First-principles data

crystal  space group  case  functional  remark  result  observed
tetragonal intermetallic BaCa<sub>2</sub>Au<sub>2</sub>  #139  gallium incorporated on the gold sublattice (Ga<sub>Au</sub>), 1 in 10  r²SCAN  -  unit-cell edge length a 4.876 Å; unit-cell edge length c 13.19 Å; average bond length at the dopant site (5 nearest neighbors) 3.040 Å; volume change per atom 0.568 %  -
tiemannite (HgSe)  -  gold incorporated on the mercury sublattice (Au<sub>Hg</sub>), 1 in 16  r²SCAN  -  unit-cell edge length a 6.160 Å; average bond length at the dopant site (4 nearest neighbors) 2.570 Å; volume change per atom -1.118 %  -
β-Y<sub>2</sub>Si<sub>2</sub>O<sub>7</sub>  #12  ruthenium incorporated on the silicon sublattice (Ru<sub>Si</sub>), 25% Ru  HSE  -  unit-cell edge length a 6.794 Å; length of lattice vector b 9.068 Å; unit-cell edge length c 4.878 Å; average bond length at the dopant site (4 nearest neighbors) 1.880 Å; volume change per atom 2.905 %  -
tetragonal Al<sub>2</sub>PAs  #115  -  r²SCAN  -  unit-cell edge length a 3.942 Å; unit-cell edge length c 11.14 Å  -
orthorhombic intermetallic Sc<sub>5</sub>Ni<sub>2</sub>Sn  #69  palladium incorporated on the nickel sublattice (Pd<sub>Ni</sub>), 1 in 8  r²SCAN  -  unit-cell edge length a 10.10 Å; length of lattice vector b 10.34 Å; unit-cell edge length c 12.38 Å; average bond length at the dopant site (9 nearest neighbors) 2.801 Å; volume change per atom 0.782 %  -
tetragonal CaMn<sub>4</sub>Ge<sub>6</sub> (calcium manganese germanide)  #121  -  GGA-PBEsol  -  unit-cell edge length a 6.326 Å; unit-cell edge length c 8.705 Å; crystal density 6.632 g/cm³; mean nearest-neighbour distance 2.418 Å; minimum interatomic distance 2.323 Å  -
orthorhombic intermetallic Ca<sub>2</sub>In<sub>3</sub>  #43  -  r²SCAN  -  unit-cell edge length a 11.01 Å; length of lattice vector b 16.02 Å; unit-cell edge length c 6.418 Å; crystal density 4.981 g/cm³; mean nearest-neighbour distance 3.076 Å; minimum interatomic distance 2.961 Å  -
cubic CaSiO<sub>3</sub> perovskite  -  titanium incorporated on the calcium sublattice (Ti<sub>Ca</sub>), 1 in 8  r²SCAN  -  unit-cell edge length a 3.566 Å; average bond length at the dopant site (12 nearest neighbors) 2.511 Å; volume change per atom -0.411 %  -
hexagonal intermetallic Sc<sub>2</sub>Ni<sub>3</sub>Zn  #194  magnesium incorporated on the scandium sublattice (Mg<sub>Sc</sub>), 1 in 12  r²SCAN  -  unit-cell edge length a 4.989 Å; unit-cell edge length c 7.790 Å; average bond length at the dopant site (16 nearest neighbors) 2.903 Å; volume change per atom -0.375 %  -
1T-PtSe2  P-3m1  Mg substituting for Pt, 1 in 9  r2SCAN+D3(BJ)  -  unit-cell edge length a 3.745 Å; unit-cell edge length c 5.213 Å; average bond length at the dopant site (6 nearest neighbors) 2.621 Å; volume change per atom -0.112 %  -
tetragonal intermetallic BaZnAl<sub>3</sub>  #119  -  r²SCAN  -  unit-cell edge length a 4.523 Å; unit-cell edge length c 11.31 Å; crystal density 4.072 g/cm³; mean nearest-neighbour distance 2.849 Å; minimum interatomic distance 2.691 Å  -
cubic intermetallic NbMo  #221  hafnium incorporated on the niobium sublattice (Hf<sub>Nb</sub>), 12.5% Hf  r²SCAN  -  unit-cell edge length a 3.229 Å; average bond length at the dopant site (8 nearest neighbors) 2.820 Å; volume change per atom 0.876 %  -
rhombohedral CaNiO<sub>3</sub> (calcium nickel oxide)  #167  -  r²SCAN  -  unit-cell edge length a 5.300 Å; unit-cell edge length c 12.38 Å; crystal density 4.854 g/cm³; mean nearest-neighbour distance 1.961 Å; minimum interatomic distance 1.885 Å  -
trigonal MgZn<sub>2</sub>O<sub>3</sub> (magnesium zinc oxide)  #164  manganese incorporated on the zinc sublattice (Mn<sub>Zn</sub>) (site 2 of 2), 1 in 16  r²SCAN  -  unit-cell edge length a 3.009 Å; unit-cell edge length c 14.74 Å; average bond length at the dopant site (6 nearest neighbors) 2.168 Å; volume change per atom 0.527 %  -
Ag2CdSnS2Se2  Fmm2  -  r²SCAN  -  unit-cell edge length a 8.201 Å; length of lattice vector b 8.413 Å; unit-cell edge length c 12.16 Å  -
AuAgC4N4  P2/c  -  r²SCAN  -  unit-cell edge length a 6.073 Å; length of lattice vector b 5.244 Å; unit-cell edge length c 13.07 Å  -
tetragonal intermetallic MnPd<sub>6</sub>Bi  #123  -  r²SCAN  -  unit-cell edge length a 4.013 Å; unit-cell edge length c 7.969 Å  -
hexagonal intermetallic Nb<sub>2</sub>FeGa<sub>3</sub>  #194  -  GGA-PBEsol  -  unit-cell edge length a 5.028 Å; unit-cell edge length c 7.848 Å  -
rhombohedral Cr<sub>2</sub>TiTa<sub>2</sub>C<sub>5</sub> (chromium titanium tantalum carbide)  #160  manganese incorporated on the titanium sublattice (Mn<sub>Ti</sub>), 1 in 4  r²SCAN  not the ground state  unit-cell edge length a 3.095 Å; unit-cell edge length c 36.55 Å; average bond length at the dopant site (6 nearest neighbors) 2.141 Å; volume change per atom -0.438 %  -
tetragonal HfTi<sub>3</sub>C<sub>2</sub>N<sub>2</sub>  #99  -  r²SCAN  -  unit-cell edge length a 3.102 Å; unit-cell edge length c 8.695 Å  -
tetragonal intermetallic AgCu<sub>2</sub>  #139  -  r²SCAN  -  unit-cell edge length a 2.747 Å; unit-cell edge length c 10.68 Å  -
trigonal WMoS<sub>2</sub>Te<sub>2</sub>  #164  -  r2SCAN+rVV10  -  unit-cell edge length a 3.335 Å; unit-cell edge length c 26.85 Å  -
rock salt HgTe  -  -  r²SCAN  -  unit-cell edge length a 6.096 Å; crystal density 9.624 g/cm³; mean nearest-neighbour distance 3.048 Å; average distance between Hg and its 6 nearest neighbours 3.048 Å  HgTe (F-43m): density 8.17 g/cm³
Pt7Pd  Fm-3m  -  r²SCAN  -  unit-cell edge length a 7.867 Å  -